First-principles data

crystal & symmetry & functional & result \\
\hline
cubic gadolinium pyrogermanate & - & HSE06 hybrid DFT & calculated direct band gap 5.01 eV \\
Cs6GaAl3As2Se6 & P21 & HSE06 hybrid DFT & calculated direct band gap 2.44 eV; calculated E$_g$ (with SOC) 2.44 eV \\
SbAs3S4F6 & Pbcm & HSE06 hybrid DFT & calculated direct band gap 3.48 eV; calculated E$_g$ (with SOC) 3.18 eV \\
TlY(C$_2$O$_4$)$_2$·4H$_2$O & No. 88 & HSE06 hybrid DFT & calculated direct band gap 4.10 eV; calculated E$_g$ (with SOC) 4.07 eV \\